First-principles data

Formula & Case & Functional & Remark & Result \\
\hline
Ru(hfac)2(CO)2 adsorbed on Ru(0001) precovered with 0.6 hfac per nm² & 1.59 nm² cell, hfac: hexafluoroacetylacetonate & rev-vdW-DF2 & this method missed its lab check on clean surfaces; an adsorbed state may be short-lived & adsorption energy (negative if bound) -3.27 eV; change in adsorption energy from the clean surface (positive if weaker) 0.08 eV \\
adsorbed O$_3$ on a hydroxylated α-Al$_2$O$_3$(1-102) slab with 4.1 terminal OH and 4.1 bridging OH per square nanometre & coverage 0.82 per nm², intact & HSE06-D3//r2SCAN+rVV10 & not checked against measurements & adsorption energy (negative if bound) -0.60 eV \\
adsorbed Si$_3$H$_8$ on the Si-terminated (111) surface of C54-phase TiSi$_2$ at a N(CH$_3$)$_2$ precoverage of 3.7 nm⁻² & 1.36 nm² cell & rev-vdW-DF2 & this method missed its lab check on clean surfaces; an adsorbed state may be short-lived; it may split as it lands & adsorption energy (negative if bound) -0.42 eV \\
Si2H6 adsorbed on Si-terminated Mo3Si(110) precovered with 5.9 I per nm² & 1.35 nm² cell & RPBE//rev-vdW-DF2 & the same calculation in rev-vdW-DF2 missed its lab check on clean surfaces; it may split as it lands & adsorption energy (negative if bound) 0.15 eV \\